DFT results

cubic InCr₄NiSe₈ in F4̄3m by LDA (remark: doubtful) -> net magnetization 0.78 μ_B/atom